Simulation summary

Task: estimate the transition-state theory on ωB97M(2)//PBE0-D3(BJ) result for the gas-phase reaction GaMe2(iPr) → GaHMe2 + propene (remark: not checked against measurements).
Answer: log10 of the HPL rate constant k∞ in s⁻¹ at 300 °C -1.1 and log10 of the HPL rate constant k∞ in s⁻¹ at 400 °C 1.0